Computed values

Q: What does revPBE give for GaAlP2 in #216 (remark: doubtful: it includes the strain energy of another functional's geometry)?
A: The formation energy is -0.53 eV/atom.